When the gas-phase reaction MnI2 → MnI + I is calculated with PBE0-D3(BJ), the Mn-I distance to the leaving ligand in the reactant is 2.519 Å, the total Wiberg-Mayer bond order to the leaving ligand is 0.67, the relaxed force constant of the bond that breaks is 157 N/m, the Bader charge on the leaving ligand in the reactant is -0.57 e and the electronic dissociation energy to unrelaxed fragments is 344 kJ/mol.